formula  space group  case  functional  remark  result
Cr2Pd2C  -  (10-11) film, about 7 Å thick (on the ordered crystal's own axes), with Fe for the outermost Cr  GGA-PBEsol  -  D(E) averaged from about 0.2 eV below to about 0.2 eV above EF 0.985 states/eV per atom; spin polarization ratio near the Fermi energy -7.95 %; highest spin moment of any atom 2.140 Bohr magnetons
(101) Hf3Ru2Ir surface  P4/mmm  9.2 Å film  HSE  -  D(E) averaged from about 0.2 eV below to about 0.2 eV above EF 0.340 states/eV per atom
hcp Au  P63/mmc  (11-20) surface, 5.7 Å film  LDA  doubtful  D(E) averaged from about 0.2 eV below to about 0.2 eV above EF 0.480 states/eV per atom
Cs2IrCl4Br2  I4/mmm  -  r²SCAN  -  D(E) averaged from about 0.2 eV below to about 0.2 eV above EF 0.683 states/eV per atom; spin polarization ratio near the Fermi energy -94.43 %; highest spin moment of any atom 0.565 Bohr magnetons
Mn2Ge  P-62m  -  r²SCAN  -  D(E) averaged from about 0.2 eV below to about 0.2 eV above EF 0.426 states/eV per atom; spin polarization ratio near the Fermi energy -57.59 %; modulus of rigidity (Hill average) 64.37 GPa; aggregate Young's modulus Y (VRH) 163.9 GPa; single-crystal elastic constant C11 216.4 GPa; single-crystal elastic constant C12 64.63 GPa
(110) TiAuZn2 surface  F-43m  6.6 Å film  r²SCAN+SOC  -  D(E) averaged from about 0.2 eV below to about 0.2 eV above EF 0.700 states/eV per atom
(100) MnFe3Co surface  Imm2  4.8 Å film  r²SCAN  doubtful: the cells may differ in a second way, such as a distortion that only some of them made, so their differences needn't come from the stated change  D(E) averaged from about 0.2 eV below to about 0.2 eV above EF 0.780 states/eV per atom; spin polarization ratio near the Fermi energy -45.36 %; highest spin moment of any atom 3.876 Bohr magnetons
(110) MgPtAgGa surface  F-43m  8.9 Å film  HSE  -  D(E) averaged from about 0.2 eV below to about 0.2 eV above EF 0.314 states/eV per atom
Nb2CuCS2  P3m1  (11-20) surface, 6.6 Å film  LDA  -  D(E) averaged from about 0.2 eV below to about 0.2 eV above EF 0.343 states/eV per atom
(100) Sc5Al3 surface  I4/mmm  10.9 Å film  r²SCAN+rVV10  -  D(E) averaged from about 0.2 eV below to about 0.2 eV above EF 1.094 states/eV per atom
Hf4Fe  -  (100) film, about 12 Å thick, with Zr for the outermost Hf  v2-sregTM  -  D(E) averaged from about 0.2 eV below to about 0.2 eV above EF 1.007 states/eV per atom
PtPd6Au2  C2/m  (100) surface, 4.2 Å film  LDA  -  D(E) averaged from about 0.2 eV below to about 0.2 eV above EF 2.196 states/eV per atom
(100) LaSc2Ga4 surface  Immm  8.1 Å film  r²SCAN+SOC  -  D(E) averaged from about 0.2 eV below to about 0.2 eV above EF 0.848 states/eV per atom
Sc2ZrPd3  P4/mmm  (110) surface, 9.1 Å film  GGA-PBEsol  -  D(E) averaged from about 0.2 eV below to about 0.2 eV above EF 0.815 states/eV per atom
(10-10) ScPd2Ga surface  P63/mmc  3.7 Å film  GGA-PBEsol  -  D(E) averaged from about 0.2 eV below to about 0.2 eV above EF 0.676 states/eV per atom
(010) Ca2PdCuAl4 surface  Amm2  4.2 Å film  r²SCAN+SOC  doubtful  D(E) averaged from about 0.2 eV below to about 0.2 eV above EF 0.549 states/eV per atom
Mg3Y3Zn2Al  -  (10-10) film, about 13 Å thick (on the ordered crystal's own axes), with La for the outermost Y  GGA-PBEsol  -  D(E) averaged from about 0.2 eV below to about 0.2 eV above EF 0.654 states/eV per atom
Zr2V3Ir  P63/mmc  (10-10) surface, 13.3 Å film  GGA-PBEsol  -  D(E) averaged from about 0.2 eV below to about 0.2 eV above EF 1.285 states/eV per atom
(101) BaCo2B2 surface  I4/mmm  13.7 Å film  r²SCAN  -  D(E) averaged from about 0.2 eV below to about 0.2 eV above EF 0.426 states/eV per atom
MnCr2TaO8  -  (010) film, about 10 Å thick (on the ordered crystal's own axes)  HSE  not the ground state  D(E) averaged from about 0.2 eV below to about 0.2 eV above EF 0.064 states/eV per atom; spin polarization ratio near the Fermi energy 100 %; highest spin moment of any atom 3.074 Bohr magnetons
V6Mo  -  (100) film, about 9 Å thick ({332} on the underlying cubic axes)  r²SCAN  -  D(E) averaged from about 0.2 eV below to about 0.2 eV above EF 1.281 states/eV per atom
CoPt2Cu4  Immm  -  GGA-PBEsol  -  D(E) averaged from about 0.2 eV below to about 0.2 eV above EF 0.866 states/eV per atom; spin polarization ratio near the Fermi energy -61.01 %; modulus of rigidity (Hill average) 68.49 GPa; aggregate Young's modulus Y (VRH) 185.0 GPa; highest spin moment of any atom 1.761 Bohr magnetons; Hill-averaged Poisson ratio 0.350
Y3Si  -  (010) film, about 14 Å thick, with La for the outermost Y  GGA-PBEsol  -  D(E) averaged from about 0.2 eV below to about 0.2 eV above EF 1.304 states/eV per atom
(010) Y2CuGe6 surface  Amm2  8.0 Å film  LDA  -  D(E) averaged from about 0.2 eV below to about 0.2 eV above EF 0.374 states/eV per atom
(110) BaPtPdAl2 surface  Cmme  6.7 Å film  v2-sregTM  doubtful  D(E) averaged from about 0.2 eV below to about 0.2 eV above EF 0.490 states/eV per atom
Pt4Cu3Al3  P3m1  -  HSEsol  -  D(E) averaged from about 0.2 eV below to about 0.2 eV above EF 0.290 states/eV per atom
(10-10) ordered Ta0.5Nb0.5N surface  P-62m  10.3 Å film  GGA-PBEsol  -  D(E) averaged from about 0.2 eV below to about 0.2 eV above EF 0.443 states/eV per atom
(110) AuCu2 surface  I4/mmm  8.6 Å film  HSE  -  D(E) averaged from about 0.2 eV below to about 0.2 eV above EF 0.235 states/eV per atom
Y3RhGa3Sn2  -  (10-10) film, about 12 Å thick (on the ordered crystal's own axes), with Pb for the outermost Sn  HSE  -  D(E) averaged from about 0.2 eV below to about 0.2 eV above EF 0.432 states/eV per atom
(11-20) Sc2InSe surface  P63/mmc  5.4 Å film  r²SCAN  -  D(E) averaged from about 0.2 eV below to about 0.2 eV above EF 0.843 states/eV per atom
(010) Hf2Zr2NbN5 surface  Imm2  4.5 Å film  HSE  -  D(E) averaged from about 0.2 eV below to about 0.2 eV above EF 0.378 states/eV per atom
NiCu3  I4/mmm  -  HISS  -  D(E) averaged from about 0.2 eV below to about 0.2 eV above EF 0.230 states/eV per atom